{"compound": "HfTaSi", "space_group": "P4/nmm", "system": "(100) surface, 11.3 Å film", "method": "DFT (r2SCAN)", "surface energy σ [J/m^2]": 2.6}
{"compound": "Ga₄Al₂BP₇", "space_group": "R3m", "method": "DFT (r2SCAN)", "length of lattice vector a [Å]": 3.779, "c [Å]": 65.05}
{"compound": "pyrite-type palladium dinitride", "system": "substitutional sulfur on the nitrogen site, 1 out of 32", "method": "hybrid DFT (HSE06)", "remark": "doubtful: it includes the strain energy of another functional's geometry", "ΔE_sub [eV]": -0.5}
{"compound": "RhCo₂Al₃", "space_group": "P4/mmm", "method": "MACE-MPA-0 (machine-learned potential)", "cell volume per atom [Å^3/atom]": 12}
{"compound": "Pb₇F₁₂Cl₂", "space_group": "P6̄", "system": "neutral missing fluorine atom (1-fold site), supercell size: 42 atoms", "method": "hybrid DFT (HSE06)", "remark": "doubtful: the result may have an error that comes from the set-up or the analysis", "average outward movement of the atoms coordinating the defect site [Å]": -0.259}
{"compound": "Zr₂MoGe₂", "space_group": "P4/mbm", "system": "substitutional titanium on the zirconium site, 1 out of 12", "method": "PET-OMat-S (machine-learned potential)", "ΔE_sub [eV]": 0.5}
{"compound": "NiCuTe", "space_group": "F4̄3m", "system": "(110) slab, thickness t = 10.2 Å", "method": "DFT (r2SCAN)", "remark": "doubtful: it includes the strain energy of another functional's geometry", "surface energy σ [J/m^2]": 0.7}
{"compound": "Ca₃La₃Sn₄", "space_group": "Amm2", "system": "substitutional zirconium on the lanthanum site (site 1 of 2), 1 out of 9", "method": "DFT (PBEsol)", "ΔE_sub [eV]": 1.4}